Simulation summary

HSE06 ΔSCF on r2SCAN+rVV10 geometries predicts that a surface O atom (bonded to H and Si, and to Hf of the adsorbate; level with the adsorbate-free surface's top heavy atom) beside the adsorbed product of the step O-Hf(C5H5)(NMe2)2* → O-Hf(C5H5)(NMeCH2)* + HNMe2 (earlier: HfCp(NMe2)3 binds at O-H and loses NMe2 as HNMe2) on (101) face of alpha-cristobalite SiO2 carrying 4.9 hydroxyls per square nanometre as single silanols (adsorbed at an areal density of 0.61/nm²) (remark: its lab check passed, but had no case like this; the product may have lower forms) has an O 1s binding energy (referenced to the vacuum level of the adsorbate-free surface, calibrated to one measured line) of 539.44 eV and an O 1s relative binding energy (substrate line set to zero) of 1.49 eV.